First-principles data

[PBE+D3] monoclinic In3GaP2As2 in Pm: computed band gap = 0.00 eV
[PBE+D3] monoclinic Bi4O3S3 in C2: computed band gap = 0.59 eV